First-principles data

When a NbPd3(001) (I4/mmm)/TiN(100) (Fm-3m) junction, coincidence cell 2 is calculated with r2SCAN+rVV10, the work of separation is 2.70 J/m², the shortest distance across is 2.13 Å and the contact potential is 1.94 eV.